Calculated properties

rhombohedral Sb3Te2 (R-3m) was studied in r2SCAN+rVV10, where its net magnetization equals 0.0 μ_B/atom.
triclinic lithium nickel tin oxide Li4Ni3Sn5O16 (P1) was studied in DFT-HSE06, where its net magnetization equals 0.0 μ_B/atom.
Within DFT-r2SCAN, hexagonal intermetallic Ti3Rh2In3 (P-62m) is found to have a net magnetization of 0.0 μ_B/atom.
Within DFT-r2SCAN, TiGaAl2 (P4/mmm) is found to have a net magnetization of 0.0 μ_B/atom.
Within DFT-r2SCAN, hexagonal barium iron nitride Ba3FeN3 (P6_3/m) is found to have a net magnetization of 0.0 μ_B/atom.
Y2OS2 (P21/c) was studied in DFT-r2SCAN, where its net magnetization equals 0.0 μ_B/atom.
Within DFT-r2SCAN, half-Heusler ScPdSb is found to have a net magnetization of 0.0 μ_B/atom.
Within DFT-r2SCAN, ZrTiZn2 (P4/mmm) is found to have a net magnetization of 0.0 μ_B/atom.
TiVO4 (P2/c) was studied in r2SCAN+U, where its net magnetization equals 0.2 μ_B/atom.
Within DFT-r2SCAN, tetragonal gallium aluminum phosphide GaAlP2 (I-42d) is found to have a net magnetization of 0.0 μ_B/atom.
Within DFT-r2SCAN, tetragonal GaSiO3 (I4_1/a) is found to have a net magnetization of 0.0 μ_B/atom.
triclinic LaAsSe4 (P-1) was studied in rev-vdW-DF2, where its net magnetization equals 0.0 μ_B/atom.
Within DFT-r2SCAN, Rh16TaW7O48 (Fmmm) is found to have a net magnetization of 0.0 μ_B/atom.
Within HSEsol, hexagonal Ba3(BO3)As (P6_3/mmc) is found to have a net magnetization of 0.0 μ_B/atom.
orthorhombic calcium cobalt platinum silicide CaCoPt2Si2 (Cmmm) was studied in DFT-r2SCAN, where its net magnetization equals 0.0 μ_B/atom.
Within DFT-HSE06, Cu2SiTe3 (Imm2) is found to have a net magnetization of 0.0 μ_B/atom.
Within DFT-r2SCAN, Ni5P (C2/m) is found to have a net magnetization of 0.1 μ_B/atom.
Within DFT-r2SCAN, orthorhombic magnesium zinc sulfide Mg2ZnS3 (Fdd2) is found to have a net magnetization of 0.0 μ_B/atom.
triclinic intermetallic Pd7Au4Hg (P-1) was studied in DFT-r2SCAN, where its net magnetization equals 0.0 μ_B/atom.
triclinic Ag16Cu8PdP7Se32 (P1) was studied in DFT-r2SCAN, where its net magnetization equals 0.0 μ_B/atom.
hexagonal Ti10Ge3As3 (P-62m) was studied in r2SCAN+rVV10, where its net magnetization equals 0.0 μ_B/atom.
orthorhombic zirconium rhodium germanide ZrRh3Ge2 (Pmc2_1) was studied in DFT-r2SCAN, where its net magnetization equals 0.0 μ_B/atom.
Within DFT-HSE06, ZrP2O7 (Pnnm) is found to have a net magnetization of 0.0 μ_B/atom.
Lu2Se2S (Immm) was studied in rev-vdW-DF2, where its net magnetization equals 0.0 μ_B/atom.
cubic intermetallic Sc16MnCu32Ga15 (Im-3m) was studied in DFT-r2SCAN, where its net magnetization equals 0.0 μ_B/atom.
cubic intermetallic HoZr3Ir2 (Fd-3m) was studied in DFT-r2SCAN (remark: 4f moments left out), where its net magnetization equals 0.0 μ_B/atom.
monoclinic titanium indium nitride Ti4InN (C2/m) was studied in DFT-r2SCAN, where its net magnetization equals 0.0 μ_B/atom.
Within DFT-r2SCAN, monoclinic scandium titanium nitride ScTi5N4 (C2/m) is found to have a net magnetization of 0.0 μ_B/atom.
Within r2SCAN+rVV10, orthorhombic cadmium zinc oxide Cd3ZnO4 (Pmn2_1) is found to have a net magnetization of 0.0 μ_B/atom.
trigonal intermetallic Ti3Tc2Zn (P-3m1) was studied in r2SCAN+rVV10, where its net magnetization equals 0.0 μ_B/atom.
hexagonal intermetallic ZrPdZn (P6_3/mmc) was studied in DFT-r2SCAN, where its net magnetization equals 0.0 μ_B/atom.
UNi4Zn (F-43m) was studied in DFT-r2SCAN, where its net magnetization equals 0.0 μ_B/atom.